## Mg-doped tetragonal (P42/nmc) Hf0.5Zr0.5O2 with Mg on 3.12% of cation sites and compensating vacancies on 1.56% of O sites, in-plane lattice fixed to the polar phase's (001) plane at 0% biaxial strain, most stable orientation of this phase, one Zr16Hf15MgO63 special quasirandom structure
r2SCAN+rVV10 results
remark: the cell is held, and may deform if free
Z*(Mg), mean: 2.28 e
Z*(Hf), mean: 5.24 e
Z*(Zr), mean: 5.36 e
Z*(O), mean: -2.65 e

## Mg-doped polar orthorhombic HfO2 (Pca2₁) with Mg on 3.12% of cation sites and charge-compensating vacancies on 1.56% of O sites, (001) thin film under +2% biaxial strain, one quasirandom Hf31MgO63 supercell
r2SCAN+rVV10 results
Z*(Mg), mean: 2.25 e
Z*(Hf), mean: 5.16 e
Z*(O), mean: -2.57 e